Simulation summary

Bi2LaLi2Na (space group C2/m, monoclinic), neutral vacant lithium site, 24-atom host supercell, chemical potentials taken from the elemental phases by SevenNet-l3i5 (machine-learned potential) => defect formation energy 0.94 eV